Calculated properties

Task: estimate the ωB97M-V/SMD//B3LYP-D4 result for the intermediate in the aqueous cleavage of the Ga-O bond of Ga(OH)2(H2O)-OIn(OH)2(H2O) (a cluster model of an oxide of In, Ga, Zn or Sn, such as IGZO or ITO) by HF with H3O⁺ (3 further explicit waters, etchant at 1 mol/L, its parts already together, a path on which the metal first binds the new group; at this point: with the bond whole and a new group other than water on the metal).
Answer: Wiberg bond index (WBI) for the Ga-O bond to the departing group 0.53, intrinsic atomic orbital partial charge on the central gallium atom 1.44 e, net atomic charge of the leaving O from IAO population analysis -0.85 e and Wiberg bond index (WBI) for the new Ga-F bond 0.59